Calculated properties

r2SCAN+rVV10 shifted to the HSE06 gap run on UI2Cl (Cmcm) finished: n_a(589 nm) = 1.55, refractive index n along [010] at λ = 589 nm = 2.11, refractive index along the c axis at 589 nm = 2.41
r2SCAN meta-GGA run on La2RhGe2 (#12) finished: Fermi-level density of states = 0.70 per eV per atom